Ti2MnS6 (C2/m) | r²SCAN+rVV10 | enthalpy of formation: -1.25 eV atom⁻¹
AlCu2Si2 (P4/nmm) | r²SCAN | volume: 14.2 Å³ per atom
Y4MnTe7 (Cm) | r²SCAN | crystallographic density Dx: 5.77 g/cm^3 | energy relative to competing phases: 70 meV atom⁻¹ | cohesive energy: 4.41 eV atom⁻¹
USc2O6 (P42/mnm) | r²SCAN | largest eigenvalue of κ_lat (r2SCAN, phonon BTE, T = 300 K): 9.02 W m⁻¹ K⁻¹
ScAuS2 (R-3m) | r²SCAN+rVV10 | shear modulus of elasticity: 17 GPa | E: 48 GPa
Hf2C (R-3m) | r²SCAN | net spin moment: 0.00 μB/atom
Na2Si2O5 (Pbcn) | HSE06 | net spin moment: 0.00 μB/atom
BiAgPd3 (P21/m) | PBEsol | net spin moment: 0.00 μB/atom
1T-zirconium diselenide | vdW-DF3-opt2, for its lowest face | γs: 0.18 J/m² | surface IP: 5.71 eV
Zn4O(AsO4)2 (P21/c) | r²SCANh | calculated minimum direct band gap: 3.51 eV | calculated band gap in the presence of spin-orbit coupling: 3.51 eV | crystallographic density Dx: 5.18 g/cm^3 | energy relative to competing phases: 0 meV atom⁻¹
Sm2Si2O7 (samarium disilicate) (P21/c) | HSE06, without spin-orbit coupling (remark: 4f levels left out) | calculated photodiode Eg: 6.50 eV
TiSe5 (Cmcm) | rev-vdW-DF2 | volume: 24.2 Å³ per atom